Crystal  System  Functional  Remark  Result
clean Mo(110)  reaction Zr(NMe2)4 → C8H23N4Zr* + H* (by C-H scission; Zr(NMe2)4 = tetrakis(dimethylamido)zirconium), 1.12 nm² surface unit cell  r2SCAN+rVV10  crowded by its periodic images  d_TS(C–H) of the bond cleaved in the reaction 1.51 Å; minimum possible magnitude of the transition state's imaginary frequency 1099 cm-1; ZPE(TS) − ZPE(separated reactants) -0.14 eV
(2×2) oxygen-covered Ru(0001) surface (¼ ML in threefold hcp sites)  reaction Ru(dmbd)(CO)3 → C9H9O3Ru* + H* (by C-H scission, on the surface's metal atoms; Ru(dmbd)(CO)3 = tricarbonyl(2,3-dimethylbutadiene)ruthenium), 1.01 nm² surface unit cell  r2SCAN+rVV10  -  d_TS(C–H) of the bond cleaved in the reaction 1.60 Å; minimum possible magnitude of the transition state's imaginary frequency 1023 cm-1
clean Cu(111)  reaction Hhfac → C5HF6O2* + H* (by C-H scission; Hhfac = hexafluoroacetylacetone (enol)), 0.88 nm² surface unit cell  r2SCAN+rVV10  -  d_TS(C–H) of the bond cleaved in the reaction 1.69 Å; minimum possible magnitude of the transition state's imaginary frequency 886 cm-1
bare W(110)  reaction SiMe3(NHSiMe3) → C6H18NSi2* + H* (by C-H scission; SiMe3(NHSiMe3) = hexamethyldisilazane), 1.13 nm² cell  r2SCAN+rVV10  -  d_TS(C–H) of the bond cleaved in the reaction 1.32 Å; minimum possible magnitude of the transition state's imaginary frequency 583 cm-1; ZPE(TS) − ZPE(separated reactants) -0.15 eV